Calculated properties

* BeF2 [No. 63]: HSE06 calculated smallest direct band-gap energy Eg,dir 10.17 eV